Simulation summary

VASP (PBEsol with hybrid band edges) run on 10^19.95 cm⁻³ Ga-doped Ge after growth at 850 °C in 10^−1.5 bar of hydrogen followed by an anneal at 650 °C finished: base-10 logarithm of the hole concentration per cm³ = 19.95, acceptor level above the valence band maximum = 0.00817 eV, log10 of the compensating charge density in e/cm³ = 12.85, base-10 logarithm of the equilibrium solubility in cm⁻³ = 20.63, solute supersaturation Δμ = -0.449 eV
HSE (33% exact exchange) defect energies in mass action run on lithium-doped CuI containing 40 mol% CuBr, with a dopant concentration of 10^18 cm⁻³, grown at 350 °C and anion share 1 finished: base-10 logarithm of the hole concentration per cm³ = 20.51